DFT results

| Compound | Space group | Theory | Formation energy [eV/atom] | lab value |
|---|---|---|---|---|
| LiYNiSn | F-43m | r2SCAN+rVV10 | -0.62 | - |
| Ti3WC4 | P4/mmm | DFT (r2SCAN) | -0.74 | - |
| tetragonal SrPt₂Al₂ | I4/mmm | DFT (r2SCAN) | -1.07 | - |
| monoclinic InGa₂Se₃ | Cm | r2SCAN+rVV10 | -0.66 | - |
| tetragonal Ti₅Re₂Zn | P4/mmm | DFT (r2SCAN) | -0.29 | - |
| tetragonal Na₃TiPt₂ | P4/mmm | DFT (r2SCAN) | -0.46 | - |
| orthorhombic Na₂SnCl₄ | Cmmm | r2SCAN+rVV10 | -1.70 | - |
| tetragonal Cu₂PdWSe₄ | P-42m | DFT (r2SCAN) | -0.38 | - |
| MgPtAl | P4/nmm | DFT (r2SCAN) | -0.84 | - |
| monoclinic Sn₂WO₅ | C2/m | DFT (r2SCAN) | -1.79 | - |
| orthorhombic Sn₅SiO₄(PO₄)₂ | Iba2 | r2SCAN+rVV10 | -2.04 | - |
| Cs2HfCl6 | P-3m1 | hybrid DFT (HSE06) | -2.17 | - |
| Th2PaGe2 | P4/mbm | DFT (r2SCAN) | -0.62 | - |
| Hf4Zr4N | P-3m1 | DFT (r2SCAN) | -0.43 | - |
| CsLuCdSe3 | Cmcm | DFT (r2SCAN) | -1.55 | - |
| cubic YPt | Pm-3m | DFT (r2SCAN) | -1.27 | YPt (phase not stated): formation enthalpy = -208 kJ/mol (298 K, high temperature calorimetry) |
| hexagonal BaAu₂H | P-6m2 | DFT (r2SCAN) | -0.62 | - |
| tetragonal LaBiTe | P4/nmm | DFT (r2SCAN) | -1.42 | - |
| cubic KBaAlF₆ | F-43m | DFT (r2SCAN) | -3.86 | - |
| orthorhombic Ca₄MgGe₂N₆ | Fddd | DFT (r2SCAN) | -0.88 | - |
| orthorhombic Sr₂Rh₂Ir₃B₄ | F222 | DFT (r2SCAN) | -0.64 | - |
| tetragonal Y₇Mg₃Ru₄Cl₂ | P4mm | r2SCAN+rVV10 | -0.65 | - |
| cubic Li₂CuAs | F-43m | r2SCAN+rVV10 | -0.54 | - |
| tetragonal LaGaSiO | P4/nmm | DFT (r2SCAN) | -1.72 | - |